First-principles data

## cubic SnZrO₃ [Pm3̄m]
PBEsol results
density: 6.090 g/cm3
mean nearest-neighbour distance: 2.235 angstrom
a: 4.128 angstrom
mean bond length between the Sn site and its 12 nearest neighbours: 2.919 angstrom